DFT results

HSE06 on r2SCAN+rVV10 geometries predicts that a freestanding ZrO2 membrane with (001) faces and 6 cation layers, derived from the monoclinic P21/c polymorph (lateral cell dimensions optimized, as-cut areas used, no adsorbates) (remark: not checked against measurements; the film left that phase as it relaxed, and what it became depends on the search; the k-mesh can miss a band edge) has an ionisation potential averaged over the two faces of 9.03 eV, an electron affinity averaged over both surfaces of 3.28 eV and a theoretical E_gap (counting any surface states) of 5.75 eV.

HSE06 on r2SCAN+rVV10 geometries predicts that a vacuum-separated Hf0.5Zr0.5O2 (011) slab containing 7 cation planes and constructed from the nonpolar orthorhombic structure (space group Pbcn) (indexing cell: 4.9 × 5.7 × 5.2 Å, cation order: alternating Hf/Zr planes, adsorbates: none) (remark: this method missed its lab check; the k-mesh can miss a band edge) has an ionization energy from the bulk VBM at the surface with the higher vacuum level of 8.71 eV and an ionization energy from the bulk VBM at the surface with the lower vacuum level of 8.45 eV.